r²SCAN+rVV10 predicts that VRbCsS3 [C2/m, No. 12] has a u_rms(Cs) along a at 298 K of 0.156 Å, a u_rms(Cs) along b at 298 K of 0.157 Å, a √⟨u_c²⟩ of Cs at 298 K of 0.159 Å, a u_rms(Rb) along a at 298 K of 0.150 Å, a u_rms(Rb) along b at 298 K of 0.170 Å and a √⟨u_c²⟩ of Rb at 298 K of 0.149 Å. r²SCAN+rVV10 predicts that Ba2Cd2As3 [C2/m] has a u_rms(As) along a at 298 K of 0.097 Å, a u_rms(As) along b at 298 K of 0.101 Å and a √⟨u_c²⟩ of As at 298 K of 0.094 Å. r²SCAN gives ScAsO4 [Cmcm, No. 63] a u_rms(O) along a at 298 K of 0.088 Å, a u_rms(O) along b at 298 K of 0.089 Å and a √⟨u_c²⟩ of O at 298 K of 0.088 Å. r²SCAN gives NbLiF6 [R-3, No. 148] a √⟨u_c²⟩ of Li at 298 K of 0.137 Å, a square root of the mean-square displacement (MSD) of Li along an axis normal to c at 298 K of 0.145 Å, a √⟨u_c²⟩ of Nb at 298 K of 0.100 Å, a square root of the mean-square displacement (MSD) of Nb along an axis normal to c at 298 K of 0.109 Å, a √⟨u_c²⟩ of F at 298 K of 0.144 Å and a square root of the mean-square displacement (MSD) of F along an axis normal to c at 298 K of 0.149 Å. r²SCAN+U predicts that double perovskite PtCoLa2O6 has a u_rms(Pt) along a at 298 K of 0.057 Å, a u_rms(Pt) along b at 298 K of 0.057 Å, a √⟨u_c²⟩ of Pt at 298 K of 0.056 Å, a u_rms(O) along a at 298 K of 0.085 Å, a u_rms(O) along b at 298 K of 0.089 Å and a √⟨u_c²⟩ of O at 298 K of 0.086 Å. r²SCAN predicts that Ca2Mn2O2SeS [Cm] has a u_rms(O) along a at 298 K of 0.096 Å, a u_rms(O) along b at 298 K of 0.098 Å, a √⟨u_c²⟩ of O at 298 K of 0.098 Å, a u_rms(Se) along a at 298 K of 0.107 Å, a u_rms(Se) along b at 298 K of 0.093 Å and a √⟨u_c²⟩ of Se at 298 K of 0.091 Å. r²SCAN gives Al9Co3Y2 [Cmcm, No. 63] a u_rms(Al) along a at 298 K of 0.071 Å, a u_rms(Al) along b at 298 K of 0.072 Å and a √⟨u_c²⟩ of Al at 298 K of 0.080 Å. r²SCAN+U gives VFe3Zn2O8 [C2/m, No. 12] a u_rms(V) along a at 298 K of 0.059 Å, a u_rms(V) along b at 298 K of 0.068 Å, a √⟨u_c²⟩ of V at 298 K of 0.061 Å, a u_rms(O) along a at 298 K of 0.072 Å, a u_rms(O) along b at 298 K of 0.071 Å and a √⟨u_c²⟩ of O at 298 K of 0.071 Å.